DFT results

Calculations on a neutral In monovacancy (site 1 of 2) in ScIn2GaO6 in R3 (40-atom cell) with PBEsol yield a mean outward shift of the defect site's first shell of neighbours of 0.186 Å and a largest shift of a host atom of 0.376 Å. With r²SCAN, we obtain for neutral Mn on the Mo site in manganese molybdate in P2/c (24-atom cell) (remark: not the ground state) a mean outward shift of the defect site's first shell of neighbours of -0.101 Å and a largest shift of a host atom of 0.315 Å. Calculations on neutral Sb on the Sn site in SnBiSbTe4 in R3m (28-atom cell) with rev-vdW-DF2 yield a mean outward shift of the defect site's first shell of neighbours of -0.035 Å and a largest shift of a host atom of 0.042 Å. With PBEsol, we obtain for a neutral Pt vacancy in L11 PtPd in R-3m (32-atom cell) a mean outward shift of the defect site's first shell of neighbours of -0.057 Å and a largest shift of a host atom of 0.066 Å.